First-principles data

| Formula | Case | Method | Remark | Net s spin on the atom (in its PAW sphere) [electrons] | Net p spin on the atom (in its PAW sphere) [electrons] | Net d spin on the atom (in its PAW sphere) [electrons] |
|---|---|---|---|---|---|---|
| a-InGaZnO4 cooled at a rate of 270 × 10¹² K/s | In atom (neighbours O at 2.09, 2.11, 2.20, 2.20 and 2.27 Å; nearest metal Ga at 2.97 Å; 6.0 Å from the defect) at an O vacancy holding one H (charge 0; as H on metal; the missing O was bonded to 2 In, 1 Ga and 1 Zn; nearest metals In at 2.1 Å, Zn at 2.2 Å, In at 2.3 Å, Ga at 3.2 Å and Ga at 3.4 Å) | DFT-r2SCAN | a learned potential made the glass; it may ionize in a larger cell; this form is never the stable one in HSE06 | 0.006 | 0.001 | 0.000 |